Pb incorporated on the Si sublattice (next to 4 Ge) in triclinic Ge$_{8}$Si$_{3}$Sn$_{3}$ [P1, #1] (sublattice concentration 1/6) was studied in r²SCAN+SOC (remark: doubtful: it includes the strain energy of another functional's geometry), where its substitution energy equals 0.48 eV. Nb incorporated on the vanadium sublattice in tetragonal GeSiTi$_{2}$V$_{2}$ [P4mm, #99] (sublattice concentration 1/8) was studied in PET-OMat-S (machine-learned potential), where its substitution energy equals 0.37 eV. Cl substituting for Se (site 2 of 3) in Sn2GeS3Se3 [P3m1] (1 in 12) was studied in r²SCAN+rVV10 (remark: doubtful: it includes the strain energy of another functional's geometry), where its substitution energy equals -1.14 eV. Within MS-B86bl, Nb incorporated on the Mo sublattice (site 1 of 3) in trigonal C$_{2}$Mo$_{3}$N$_{3}$Ta$_{2}$ [P3m1, #156] (sublattice concentration 1/12) (remark: doubtful: it includes the strain energy of another functional's geometry) is found to have a substitution energy of -1.20 eV. Ga incorporated on the In sublattice in tetragonal Au$_{2}$BaBiIn [I-4m2, #119] (sublattice concentration 1/5) was studied in GGA-PBEsol, where its substitution energy equals 0.13 eV. Within GAM, Mg incorporated on the Y sublattice in monoclinic HOSY [P2$_{1}$/m, #11] (sublattice concentration 1/8) (remark: doubtful: it includes the strain energy of another functional's geometry) is found to have a substitution energy of 4.05 eV. Within PET-OMat-S (machine-learned potential), W incorporated on the Cr sublattice in cubic Cr$_{2}$Mo [Fd-3m, #227] (sublattice concentration 1/16) is found to have a substitution energy of 0.53 eV. Within SOGGA, N incorporated on the O sublattice (4-fold site) in monoclinic Li$_{2}$O$_{4}$Rb$_{2}$Th [C2/m, #12] (sublattice concentration 1/16) (remark: doubtful: it includes the strain energy of another functional's geometry) is found to have a substitution energy of 5.31 eV. Ag incorporated on the Mg sublattice (site 1 of 2) in tetragonal Cd$_{3}$Mg$_{3}$S$_{8}$Zn$_{2}$ [P-4, #81] (sublattice concentration 1/6) was studied in GGA-PBEsol, where its substitution energy equals 3.45 eV. Within PET-OMat-S (machine-learned potential), I substituting for Se (site 2 of 4) in In5Ga3Te4Se4 [P3m1] (1 in 12) (remark: doubtful: it includes the strain energy of another functional's geometry) is found to have a substitution energy of 0.40 eV. Within GGA-PBEsol, N substituting for C in V4C2PS [P-6m2] (1 in 8) is found to have a substitution energy of -0.98 eV. As incorporated on the O sublattice (site 4 of 5) in orthorhombic O$_{7}$Sr$_{2}$Ta$_{2}$ [Cmcm, #63] (sublattice concentration 1/28) was studied in HSE, where its substitution energy equals 6.53 eV. La incorporated on the Yb sublattice (site 1 of 3) in hexagonal Au$_{3}$Yb$_{7}$ [P6$_{3}$mc, #186] (sublattice concentration 1/28) was studied in BEEF-vdW (remark: doubtful: it includes the strain energy of another functional's geometry), where its substitution energy equals 0.52 eV. Sr incorporated on the Ca sublattice in tetragonal Ca$_{2}$Ga$_{4}$PtZn$_{3}$ [P-4m2, #115] (sublattice concentration 1/8) was studied in GGA-PBEsol, where its substitution energy equals 0.01 eV. Si incorporated on the Cu sublattice in L10 AuCu [P4/mmm, #123] (sublattice concentration 1/16) was studied in HSE, where its substitution energy equals 0.54 eV. Within LDA, Sb incorporated on the Se sublattice in tetragonal ordered PbSe$_{0.5}$S$_{0.5}$ [P4/mmm, #123] (+0.75% biaxial strain in the (001) plane, 1/8 doping) (remark: doubtful: it includes the strain energy of another functional's geometry) is found to have a substitution energy of 1.77 eV. Sb substituting for Bi in Sc4ZrNi2Bi [Fmmm] (1 in 4) was studied in LDA (remark: doubtful: it includes the strain energy of another functional's geometry), where its substitution energy equals -0.69 eV. Mg incorporated on the Nb sublattice in trigonal CNb$_{2}$ [P-3m1, #164] (sublattice concentration 1/18) was studied in r²SCAN, where its substitution energy equals 1.83 eV. Within optB88-vdW, Na incorporated on the Pd sublattice in cubic PdSe$_{2}$ (sublattice concentration 1/8) (remark: doubtful: it includes the strain energy of another functional's geometry) is found to have a substitution energy of -1.03 eV. Within MACE-MPA-0 (machine-learned potential), Li substituting for Mn in B2 NiMn [Pm-3m] (1 in 16) is found to have a substitution energy of 0.09 eV. Within rVV10, Br incorporated on the S sublattice in monoclinic ordered HfS$_{0.5}$Se$_{1.5}$ [P2/m, #10] (sublattice concentration 1/4) is found to have a substitution energy of 0.29 eV. Within HSE, F incorporated on the O sublattice (site 1 of 2) in rhombohedral Bi$_{2}$CdO$_{6}$Pb [R3, #146] (sublattice concentration 1/24) (remark: doubtful: the cells may differ in a second way, such as a distortion that only some of them made, so their differences needn't come from the stated change) is found to have a substitution energy of -1.44 eV. Ge incorporated on the Al sublattice in orthorhombic Al$_{2}$S$_{4}$Sr [Cccm, #66] (sublattice concentration 1/12) was studied in HSE (remark: doubtful: it includes the strain energy of another functional's geometry), where its substitution energy equals 3.41 eV. Ge incorporated on the Ga sublattice in tetragonal ClGa$_{4}$La$_{3}$ [I4/mcm, #140] (sublattice concentration 1/16) was studied in MACE-MPA-0 (machine-learned potential), where its substitution energy equals -0.24 eV. Within r²SCAN, W incorporated on the Ca sublattice in orthorhombic CaGaSiSr [Amm2, #38] (sublattice concentration 1/7) is found to have a substitution energy of 4.33 eV. Ga incorporated on the Au sublattice in tetragonal AgAuHf [P4/nmm, #129] (sublattice concentration 1/8) was studied in LDA (remark: doubtful: it includes the strain energy of another functional's geometry), where its substitution energy equals 0.63 eV. Ir incorporated on the Rh sublattice in tetragonal Pt$_{3}$Rh [I4/mmm, #139] (sublattice concentration 1/8) was studied in GGA-PBEsol, where its substitution energy equals 0.29 eV. A substitutional Lu impurity in α-Sn (sublattice concentration 1/32) was studied in PET-OMat-S (machine-learned potential), where its substitution energy equals 0.62 eV. Te substituting for S (site 1 of 3) in Cd2Zn4S3Se3 [P3m1] (1 in 12) was studied in GGA-PBEsol, where its substitution energy equals 0.73 eV. Within GGA-PBEsol, Ba incorporated on the Y sublattice in rhombohedral H$_{6}$RhY [R-3m, #166] (sublattice concentration 1/4) is found to have a substitution energy of 2.23 eV. Au incorporated on the Ni sublattice (12-fold site) in monoclinic Cu$_{6}$LaNi$_{6}$ [C2/m, #12] (sublattice concentration 1/12) was studied in LDA (remark: doubtful: it includes the strain energy of another functional's geometry), where its substitution energy equals -0.17 eV. Ga incorporated on the In sublattice in cubic AgCuInMg [F-43m, #216] (sublattice concentration 1/8) was studied in HSE (remark: doubtful: it includes the strain energy of another functional's geometry), where its substitution energy equals 0.02 eV.